Computed values

Calculations on LaAg2Bi2 in Cmcm with r²SCAN+rVV10 yield a spectral reflectance R(λ) at 450 nm of 53 %, a spectral reflectance R(λ) at 550 nm of 50 %, a spectral reflectance R(λ) at 633 nm of 49 % and a spectral reflectance R(λ) at 650 nm of 50 %.

With DFT-r2SCAN, we obtain for ZnCu2Hf in P6_3/mmc a spectral reflectance R(λ) at 450 nm of 47 %, a spectral reflectance R(λ) at 550 nm of 45 %, a spectral reflectance R(λ) at 633 nm of 41 % and a spectral reflectance R(λ) at 650 nm of 41 %.

With r²SCAN+rVV10, we obtain for GaY5Se5 in C2/m a spectral reflectance R(λ) at 450 nm of 27 %, a spectral reflectance R(λ) at 550 nm of 24 %, a spectral reflectance R(λ) at 633 nm of 23 % and a spectral reflectance R(λ) at 650 nm of 24 %.

With DFT-r2SCAN, we obtain for LaYMgIn in F-43m a spectral reflectance R(λ) at 450 nm of 57 %, a spectral reflectance R(λ) at 550 nm of 60 %, a spectral reflectance R(λ) at 633 nm of 56 % and a spectral reflectance R(λ) at 650 nm of 56 %.

Calculations on Rh4Zr3Ca in R-3m with DFT-r2SCAN yield a spectral reflectance R(λ) at 450 nm of 39 %, a spectral reflectance R(λ) at 550 nm of 44 %, a spectral reflectance R(λ) at 633 nm of 49 % and a spectral reflectance R(λ) at 650 nm of 49 %.

With DFT-r2SCAN, we obtain for ZrTa2Mn3 in P4/mmm a spectral reflectance R(λ) at 450 nm of 59 %, a spectral reflectance R(λ) at 550 nm of 58 %, a spectral reflectance R(λ) at 633 nm of 56 % and a spectral reflectance R(λ) at 650 nm of 56 %.

With r²SCAN+rVV10, we obtain for CuYKS3 in P2_1/m a spectral reflectance R(λ) at 450 nm of 14 %, a spectral reflectance R(λ) at 550 nm of 13 %, a spectral reflectance R(λ) at 633 nm of 13 % and a spectral reflectance R(λ) at 650 nm of 13 %.

Calculations on Cr2V3B6 in Cmmm with DFT-r2SCAN yield a spectral reflectance R(λ) at 450 nm of 45 %, a spectral reflectance R(λ) at 550 nm of 51 %, a spectral reflectance R(λ) at 633 nm of 54 % and a spectral reflectance R(λ) at 650 nm of 54 %.

With DFT-r2SCAN, we obtain for ZnNi10P3 in P-3m1 a spectral reflectance R(λ) at 450 nm of 46 %, a spectral reflectance R(λ) at 550 nm of 53 %, a spectral reflectance R(λ) at 633 nm of 58 % and a spectral reflectance R(λ) at 650 nm of 58 %.

With DFT-r2SCAN, we obtain for HfBiBa2O6 in I4/m a spectral reflectance R(λ) at 450 nm of 9 %, a spectral reflectance R(λ) at 550 nm of 20 %, a spectral reflectance R(λ) at 633 nm of 16 % and a spectral reflectance R(λ) at 650 nm of 14 %.

Calculations on Al4Pd2SrBa in Amm2 with DFT-r2SCAN yield a spectral reflectance R(λ) at 450 nm of 40 %, a spectral reflectance R(λ) at 550 nm of 42 %, a spectral reflectance R(λ) at 633 nm of 53 % and a spectral reflectance R(λ) at 650 nm of 55 %.

With DFT-r2SCAN, we obtain for CaRu2B6 in Immm a spectral reflectance R(λ) at 450 nm of 41 %, a spectral reflectance R(λ) at 550 nm of 51 %, a spectral reflectance R(λ) at 633 nm of 54 % and a spectral reflectance R(λ) at 650 nm of 54 %.